Simulation summary

| Formula | Method | Remark | Result |
|---|---|---|---|
| RhSb/β-Ga₂O₃(001) interface | r2SCAN with HSE06 band edges | this method failed its lab check | n-type Schottky barrier 0.98 eV; p-type Schottky barrier 3.21 eV |
| F-43m GaAs(110) on R32 Ga7Te10(01-12) | r2SCAN+rVV10 | - | work per unit area to separate the interface into two free surfaces 0.49 J/m2; shortest nearest-neighbor distance across the interface 2.39 Å; interface dipole -0.21 eV |
| I-42d ZnSiAs2(101) on I-42d CuInS2(101), fit 2 | r2SCAN+rVV10 | - | reversible work per unit area to separate the interface into two free surfaces 0.87 J/m2; distance between the closest film and substrate atoms 2.32 Å; interface dipole -0.29 eV |
| 1L-SnSe₂/1L-HfNCl | r2SCAN+rVV10 with HSE06 band edges | this method failed a lab check: barrier for holes | hole barrier from HfNCl into SnSe₂ -0.957 eV |
| fcc Pt(111)/cubic TaIr₃(111) junction | r2SCAN+rVV10 | - | work per unit area to separate the interface into two free surfaces 5.20 J/m2; shortest nearest-neighbor distance across the interface 2.73 Å; Φ(Pt) − Φ(TaIr₃) 0.45 eV |
| C2/c Ta2O5(100) on P63/mmc K3P(0001) | r2SCAN+rVV10 | - | work per unit area to separate the interface into two free surfaces 0.61 J/m2; shortest nearest-neighbor distance across the interface 2.64 Å; interface dipole 2.14 eV |
| film of fluorite-type DyH₂(111) on cubic Ge(111) | r2SCAN+rVV10 with HSE06 band edges | this method failed a lab check: a barrier's change between two metals on one substrate; 4f levels left out | n-type Schottky barrier 0.73 eV; p-type Schottky barrier -0.06 eV |
| anti-ThCr2Si2-type La₂BiO₂(101)/monoclinic NbSb₂(001) junction | r2SCAN+rVV10 | - | work per unit area to separate the interface into two free surfaces 1.40 J/m2; shortest nearest-neighbor distance across the interface 1.98 Å; Φ(La₂BiO₂) − Φ(NbSb₂) -0.50 eV |